Within PBEsol+DMFT, a neutral Ni vacancy (site 2 of 2) in CuNi2TeO6 in R3 (40-atom cell) is found to have a largest local d moment surviving at long times in the paramagnet of 1.860 Bohr magnetons and a largest instantaneous d-shell magnetic moment of 1.903 Bohr magnetons.
Within PBEsol+DMFT, LiBa2RuO6 in Fm-3m is found to have a largest local d moment surviving at long times in the paramagnet of 0.464 Bohr magnetons and a largest instantaneous d-shell magnetic moment of 1.745 Bohr magnetons.